Relaxed structures from a DFT study of Ta at the Σ3 (111)[1-10] symmetric tilt grain boundary in bcc W

They can include metastable forms and reference structures, such as a clean host or a free molecule. Learned potentials proposed many of the starting structures, and made any amorphous part.

A bicrystal and its third vector (TaW119), relaxed in r2SCAN:
120
Lattice="8.9633 0 -0.0006 4.4816 7.7624 0 -0.002 0.001 28.214" pbc="T T T"
W 2.241 3.877 0
W 6.722 3.877 0
W 4.482 7.758 0
W 8.963 7.759 0
W 4.482 2.583 1.244
W 8.964 2.583 1.244
W 6.722 6.465 1.244
W 11.205 6.465 1.244
W 2.241 1.29 2.003
W 6.723 1.29 2.003
W 4.482 5.171 2.003
W 8.964 5.171 2.001
W 2.241 3.877 2.902
W 6.723 3.877 2.902
W 4.482 7.758 2.903
W 8.964 7.758 2.902
W 4.482 2.584 3.864
W 8.964 2.584 3.864
W 6.723 6.464 3.863
W 11.204 6.464 3.863
W 2.241 1.29 4.75
W 6.723 1.29 4.75
W 4.482 5.171 4.75
W 8.964 5.171 4.752
W 2.241 3.877 5.661
W 6.723 3.878 5.661
W 4.482 7.759 5.66
W 8.963 7.759 5.661
W 4.482 2.584 6.593
W 8.963 2.583 6.593
W 6.722 6.465 6.593
W 11.205 6.465 6.593
W 2.241 1.29 7.496
W 6.723 1.29 7.496
W 4.482 5.172 7.496
W 8.963 5.172 7.496
W 2.24 3.878 8.426
W 6.723 3.878 8.426
W 4.482 7.759 8.429
W 8.963 7.759 8.426
W 4.482 2.584 9.339
W 8.963 2.585 9.338
W 6.723 6.465 9.338
W 11.203 6.465 9.338
W 2.242 1.292 10.224
W 6.721 1.292 10.224
W 4.482 5.17 10.224
W 8.963 5.172 10.228
W 6.727 3.881 11.183
W 11.2 3.881 11.183
W 4.482 7.76 11.183
W 8.963 7.755 11.183
W 4.481 2.585 12.078
W 8.963 2.585 12.083
W 6.722 6.466 12.082
W 11.204 6.466 12.082
W 2.261 1.303 12.855
W 6.702 1.303 12.854
W 4.482 5.149 12.855
W 8.963 5.172 12.856
W 6.728 3.884 14.107
W 11.194 3.884 14.106
Ta 4.479 7.761 14.107
W 8.961 7.752 14.107
W 2.257 1.305 15.359
W 6.698 1.305 15.359
W 4.477 5.152 15.359
W 8.959 5.174 15.358
W 4.478 2.587 16.136
W 8.959 2.587 16.131
W 6.718 6.468 16.131
W 11.2 6.468 16.131
W 6.722 3.883 17.03
W 11.196 3.883 17.03
W 8.959 7.757 17.03
W 13.441 7.762 17.03
W 2.238 1.294 17.99
W 6.717 1.294 17.99
W 4.477 5.173 17.99
W 8.959 5.174 17.986
W 4.477 2.587 18.875
W 8.959 2.588 18.876
W 6.719 6.467 18.876
W 11.199 6.467 18.876
W 6.719 3.881 19.788
W 11.199 3.881 19.787
W 8.959 7.761 19.788
W 13.44 7.762 19.784
W 2.236 1.293 20.718
W 6.718 1.293 20.718
W 4.477 5.174 20.718
W 8.959 5.174 20.718
W 4.477 2.586 21.621
W 8.959 2.586 21.621
W 6.717 6.468 21.621
W 11.2 6.468 21.621
W 6.718 3.88 22.553
W 11.2 3.88 22.553
W 8.959 7.761 22.553
W 13.44 7.761 22.553
W 2.236 1.292 23.464
W 6.718 1.292 23.464
W 4.477 5.173 23.464
W 8.959 5.174 23.462
W 4.477 2.586 24.35
W 8.959 2.587 24.35
W 6.718 6.467 24.35
W 11.199 6.467 24.35
W 6.718 3.88 25.312
W 11.199 3.88 25.311
W 8.959 7.76 25.312
W 13.44 7.761 25.311
W 2.236 1.292 26.211
W 6.718 1.292 26.211
W 4.477 5.173 26.211
W 8.959 5.173 26.213
W 4.477 2.586 26.97
W 8.959 2.585 26.97
W 6.717 6.467 26.97
W 11.2 6.467 26.97

A bicrystal and its third vector (TaW59), relaxed in r2SCAN:
60
Lattice="4.4816 0 -0.0011 0 7.7624 0.0015 -0.0071 0.0053 28.2408" pbc="T T T"
W 0.001 0 0
W 2.242 3.88 0.001
W 4.479 2.593 1.244
W 2.238 6.475 1.246
W 2.238 1.299 2.004
W 4.479 5.181 2.001
W 4.478 0.006 2.902
W 2.238 3.888 2.903
W 4.479 2.594 3.864
W 2.238 6.474 3.864
W 2.238 1.3 4.751
W 4.478 5.181 4.752
W 4.478 0.006 5.659
W 2.237 3.887 5.661
W 4.478 2.593 6.594
W 2.237 6.475 6.595
W 2.237 1.3 7.496
W 4.478 5.181 7.496
W 4.478 0.006 8.427
W 2.237 3.888 8.425
W 4.478 2.594 9.337
W 2.237 6.474 9.338
W 2.237 1.302 10.224
W 4.478 5.179 10.227
W 4.478 0.001 11.178
W 2.237 3.892 11.178
W 4.478 2.592 12.08
W 2.237 6.476 12.085
W 2.237 1.325 12.862
W -0.004 5.156 12.864
W 2.234 3.897 14.121
Ta 4.475 7.754 14.121
W 2.232 1.322 15.38
W 4.472 5.153 15.378
W 4.473 2.589 16.162
W 2.232 6.473 16.159
W 2.232 3.889 17.064
W 4.473 7.761 17.062
W 2.232 1.3 18.018
W 4.473 5.176 18.014
W 4.473 2.591 18.904
W 2.232 6.472 18.906
W 4.472 0.003 19.812
W 2.232 3.885 19.817
W 2.232 1.297 20.746
W 4.472 5.178 20.746
W 4.472 2.591 21.647
W 2.232 6.473 21.649
W 4.472 0.004 22.58
W 2.232 3.885 22.581
W 2.231 1.298 23.49
W 4.472 5.178 23.489
W 4.472 2.592 24.377
W 2.231 6.472 24.379
W 2.231 3.885 25.339
W 4.472 7.766 25.338
W 2.231 1.298 26.238
W 4.472 5.179 26.241
W 4.472 2.59 26.997
W 2.231 6.473 26.998

A bicrystal and its third vector (TaW29), relaxed in r2SCAN:
30
Lattice="4.4816 0 -0.0018 2.2408 3.8812 -0.0003 -0.0113 0.0043 28.289" pbc="T T T"
W 6.721 3.88 -0.001
W 4.471 2.592 1.245
W 2.231 1.298 2.001
W 4.47 0.005 2.903
W 4.471 2.592 3.863
W 2.23 1.298 4.754
W 4.471 0.005 5.659
W 4.471 2.592 6.595
W 2.23 1.298 7.494
W 4.471 0.004 8.424
W 4.471 2.592 9.335
W 2.23 1.298 10.228
W 4.47 0.005 11.17
W 4.47 2.592 12.086
W 2.229 1.298 12.875
Ta 4.469 0.003 14.143
W 2.227 1.295 15.416
W 4.468 2.589 16.205
W 6.709 3.883 17.118
W 2.227 1.295 18.063
W 4.467 2.589 18.956
W 6.708 3.882 19.863
W 2.227 1.295 20.797
W 4.467 2.589 21.696
W 6.708 3.882 22.629
W 2.226 1.295 23.538
W 4.467 2.589 24.428
W 6.708 3.882 25.385
W 2.226 1.295 26.29
W 4.468 2.589 27.046
